Computed values

## Cu2ZnGeTe2S2 (No. 5)
DFT (r2SCAN) results
highest polar longitudinal optical phonon frequency: 341 1/cm

## PdSiSe3 (No. 12)
r2SCAN and r2SCAN+rVV10 results
highest polar longitudinal optical phonon frequency: 467 1/cm

## YAgS2 (No. 113)
DFT (r2SCAN) results
highest polar longitudinal optical phonon frequency: 328 1/cm

## SrTi(PO4)2 (No. 15)
DFT (r2SCAN) results
highest polar longitudinal optical phonon frequency: 1194 1/cm

## BiMg2ScO6 (No. 146)
DFT (r2SCAN) results
highest polar longitudinal optical phonon frequency: 684 1/cm

## LiFe(SeO3)2 (No. 122)
r2SCAN+U and HSE06 results
highest polar longitudinal optical phonon frequency: 851 1/cm

## Ba2GeSb4S10 (No. 135)
r2SCAN and r2SCAN+rVV10 results
highest polar longitudinal optical phonon frequency: 401 1/cm

## V3W(PO4)6 (P1)
r2SCAN+U and HSE06 results
highest polar longitudinal optical phonon frequency: 1268 1/cm

## calcium plumbate (No. 55)
DFT (r2SCAN) results
highest polar longitudinal optical phonon frequency: 580 1/cm

## SrNb2O4 (Pbcm)
DFT (r2SCAN) results
highest polar longitudinal optical phonon frequency: 702 1/cm

## potassium gadolinium molybdate (No. 2)
r2SCAN and HSE06 results
highest polar longitudinal optical phonon frequency: 980 1/cm

## La2YSbO7 (No. 74)
DFT (r2SCAN) results
highest polar longitudinal optical phonon frequency: 700 1/cm

## iridium diselenide (No. 62)
DFT (r2SCAN) results
highest polar longitudinal optical phonon frequency: 283 1/cm

## alpha-Hg2MoO4 (C2/c)
r2SCAN and r2SCAN+rVV10 results
highest polar longitudinal optical phonon frequency: 900 1/cm

## MoO3 (Pc)
DFT (r2SCAN) results
highest polar longitudinal optical phonon frequency: 1025 1/cm

## Cu2CdO4 (I41/a)
DFT (r2SCAN) results
highest polar longitudinal optical phonon frequency: 694 1/cm

## C12H14N4 (No. 2)
r2SCAN and r2SCAN+rVV10 results
highest polar longitudinal optical phonon frequency: 3256 1/cm

## NaMg(SO4)F (No. 15)
DFT (r2SCAN) results
highest polar longitudinal optical phonon frequency: 1213 1/cm

## tantalum pentoxide (No. 59)
DFT (r2SCAN) results
highest polar longitudinal optical phonon frequency: 1007 1/cm

## Ba2Mg2Sb3 (No. 12)
r2SCAN and r2SCAN+rVV10 results
highest polar longitudinal optical phonon frequency: 263 1/cm

## TlBS2 (No. 166)
DFT (r2SCAN) results
highest polar longitudinal optical phonon frequency: 744 1/cm

## zircon-type lutetium phosphate (No. 141)
DFT (r2SCAN) results
highest polar longitudinal optical phonon frequency: 1192 1/cm

## BaCaZnBi2 (No. 36)
r2SCAN and r2SCAN+rVV10 results
highest polar longitudinal optical phonon frequency: 220 1/cm

## Hf2ON2 (No. 139)
DFT (r2SCAN) results
highest polar longitudinal optical phonon frequency: 952 1/cm